First-principles data

mBEEF gives the point defect Si_{Al} in Heusler ScPd₂Al (1 in every 8 substituted) a mean density of states in a window of roughly ±0.4 eV centred on E_F of 0.456 states/eV per atom.
TM gives Bi₆As₂SbS₁₁ (Cm) (middle pair) (remark: doubtful: it includes the strain energy of another functional's geometry) an E(pair) − E(isolated defects) of -0.995 eV.
HISS predicts that the (11-20) surface of BaLaNO (R3m) (5.7 Å film) has a CBM depth below vacuum of 1.15 eV.
r2SCAN meta-GGA gives the (010) surface of MgY₂HfO₆ (P2₁/c) (t_film = 5.7 Å) a specific surface energy of 1.50 J m-2.